r2SCAN+D3(BJ) gives In2SeS [P-6m2] a reciprocal of the direction-averaged inverse hole effective mass of 0.285 m_0.
rev-vdW-DF2 predicts that CdI2-type silicon disulfide [P3̄m1, trigonal] has a reciprocal of the direction-averaged inverse hole effective mass of 0.508 m_0.